Formula; Space group; lab value; Functional; Result
Am₂O₂(CO₃); Cmcm, No. 63; -; DFT (r2SCAN); magnetisation μ_0M 1.31 T
ScMn2SiC; Cmcm; -; DFT (r2SCAN); "magnetisation μ_0M 0.60 T; spin polarization at the Fermi level -6 %"
Cs₂Np₂S₅; Cmce, No. 64; -; r²SCAN+rVV10; magnetisation μ_0M 0.28 T
VCr3As4; P2/m; -; DFT (r2SCAN); "magnetisation μ_0M 0.048 T; spin polarization at the Fermi level -65 %"
Rb₂F₃; Cmc2₁, No. 36; -; DFT (r2SCAN); magnetisation μ_0M 0.12 T
quadruple perovskite LaCu₃Mn₄O₁₂; -; -; r²SCAN+U; "magnetisation μ_0M 0.59 T; spin polarization at the Fermi level 100 %"
Ta4FeNi; P4/mcc; -; DFT (r2SCAN); "magnetisation μ_0M 0.099 T; spin polarization at the Fermi level -1 %"
ScInCrCl6; C2; -; r²SCAN+U+rVV10; magnetisation μ_0M 0.19 T
SrEuAu₂Sb₂; P3̄m1, No. 164; -; r²SCAN+rVV10; "magnetisation μ_0M 0.50 T; spin polarization at the Fermi level 73 %"
Na2UHf2Se6; C2/m; -; r²SCAN+rVV10; "magnetisation μ_0M 0.15 T; spin polarization at the Fermi level -4 %"
Ce₂U₂O₇; Fd3̄m, No. 227; -; r²SCAN+U; magnetisation μ_0M 0.40 T
Fe2Ni; C2/m; -; DFT (r2SCAN); "magnetisation μ_0M 2.17 T; spin polarization at the Fermi level -66 %"
ordered ScMgIn₀.₅Ga₀.₅; P6̄m2, No. 187; -; DFT (r2SCAN); "magnetisation μ_0M 0.019 T; spin polarization at the Fermi level -22 %"
V₆Mn₇; R3̄m, No. 166; -; DFT (r2SCAN); "magnetisation μ_0M 0.45 T; spin polarization at the Fermi level 17 %"
Pa₂UO₇; R3̄m, No. 166; -; DFT (r2SCAN); magnetisation μ_0M 0.17 T
V5Ru6In; Immm; -; DFT (r2SCAN); "magnetisation μ_0M 0.24 T; spin polarization at the Fermi level 74 %"
FePt₃; Pmmm, No. 47; FePt3 (disordered fcc, Fm-3m): saturation moment per atom = 1 μB (disordered by cold working, low temperature); DFT (r2SCAN); "magnetisation μ_0M 0.85 T; spin polarization at the Fermi level -31 %"
La₃Fe₂B₂N₃; I4/mmm, No. 139; -; DFT (r2SCAN); "magnetisation μ_0M 0.24 T; spin polarization at the Fermi level -3 %"
Sr₂RuIrSi₂; P4̄m2, No. 115; -; DFT (r2SCAN); "magnetisation μ_0M 0.045 T; spin polarization at the Fermi level 21 %"
Ra₃GaO₅; I4/mcm, No. 140; -; DFT (r2SCAN); "magnetisation μ_0M 0.070 T; spin polarization at the Fermi level -100 %"
Cu₃MgCo₄O₁₂; Im3̄, No. 204; -; r²SCAN+U; "magnetisation μ_0M 0.026 T; spin polarization at the Fermi level -33 %"
RbGdCuTe₃; Cmcm, No. 63; -; r²SCAN+rVV10; "magnetisation μ_0M 0.40 T; spin polarization at the Fermi level 20 %"
Ba7Al(BO3)6; R-3; -; DFT (r2SCAN); "magnetisation μ_0M 0.025 T; spin polarization at the Fermi level -98 %"
Pd₁₂CuAu₃; P4/mmm, No. 123; -; DFT (r2SCAN); "magnetisation μ_0M 0.11 T; spin polarization at the Fermi level -24 %"